| Formula | Case | Method | Remark | N 1s XPS binding energy shift from the pristine host (initial-state approximation, one atom 1.2 Å away from the defect center) [eV] | N 1s XPS binding energy shift from the pristine host (initial-state approximation, one atom 2.1 Å away from the defect center) [eV] | Initial-state N 1s BE shift vs. the perfect crystal (avg. of 2 atoms, 2.5 Å from defect center) [eV] | N 1s XPS binding energy shift from the pristine host (initial-state approximation, one atom 3.1 Å away from the defect center) [eV] | N 1s XPS binding energy shift from the pristine host (initial-state approximation, one atom 3.2 Å away from the defect center) [eV] | N 1s XPS binding energy shift from the pristine host (initial-state approximation, one atom 3.4 Å away from the defect center) [eV] |
|---|---|---|---|---|---|---|---|---|---|
| 2H-AlN | Sc–Ga defect pair (Sc(Al)–Ga(Al)), net charge 0 e | r2SCAN | such values missed their lab check | 0.06 | -0.27 | 0.21 | -0.27 | -0.27 | 0.16 |